First-principles data

HSE06 ΔSCF on r2SCAN geometries gives an O atom (neighbours Ga at 1.89 Å (which has 4 O), Zn at 2.04 Å (4 O), In at 2.13 Å (6 O), In at 2.44 Å (6 O)) in a-In–Ga–Zn–O with cation ratio In:Ga:Zn = 5:1:6 (defect-free, quenched sample 1) (remark: not checked against measurements; a learned potential made the glass) a ΔEB(O 1s) with respect to the pristine-film O average of 0.48 eV.